* ZrNbN2 (P63mc): r2SCAN lattice parameter a 3.164 Å, lattice parameter c 10.67 Å
* BS2 (P21/c), Ge substituting for B (site 2 of 2), 1 in 8: LDA (remark: doubtful) energy of substitution 1.37 eV